Computed values

orthorhombic strontium stannate in Pnma, (001)-oriented surface, 8.7 Å thin film / PBE / average nearest-neighbor distance ⟨dNN⟩: 2.139 Å / vertical distance between the film's topmost and bottommost nuclei: 7.807 Å / shortest nearest-neighbor distance: 1.967 Å
cubic LaIn3 in Pm-3m / rSCAN / density of states within about 0.4 eV of the Fermi energy: 0.459 states/eV per atom
orthorhombic MnFePdNi2Pt3 in Amm2 / LAK (remark: doubtful: it includes the strain energy of another functional's geometry) / heat of formation: -0.4 eV per atom
In4As3P in P-42m, Sn substituting for P, under +1.6% of biaxial strain in the (001) plane, 1 in 4 / PBE / calculated HOMO-LUMO gap: 0.000 eV
monoclinic ordered Cd0.4Zn0.6S0.8Se0.2 in Cm, point defect Zn(Cd)⁰ (site 2 of 2), periodic cell with 30 atoms / HSE06@PBE / calculated widest DOS gap near the Fermi level EF: 2.157 eV / calculated HOMO-LUMO gap: 2.157 eV
In2Cu in Fm-3m, neutral In vacancy, 24-atom cell / PBEsol / mean outward relaxation of the nearest neighbours around the defect: 0.044 Å / maximum atomic displacement in the host lattice: 0.103 Å
In2AlGaO6 in R3 / RPBE+D3 / electron effective mass m*: 0.22 m_e
SrAlGe, (11-20)-oriented slab, roughly 11 angstroms thick, using the ordered phase's crystallographic axes, outermost aluminum atoms replaced by gallium / PBEsol / density of states within about 0.2 eV of the Fermi energy: 0.461 states/eV per atom